DFT results

formula & functional & remark & hopping diffusion barrier in the easiest direction [eV] \\
\hline
individual Ag adatom on W(110) at +3% (tensile) in-plane biaxial strain & r²SCAN+rVV10 & not checked against measurements & 0.226 \\